Simulation summary

near-interface oxygen vacancy in a-La2O3/a-SiO2, d = 0.3 Å from interface 1 into a-SiO2, first shell 2 La / 1 Si by TASK (remark: one site in one model; shallow levels aren't counted) => stable charge with the Fermi level at the VBM of amorphous La2O3 2 e, stable charge with the Fermi level at the CBM of amorphous La2O3 0.00 e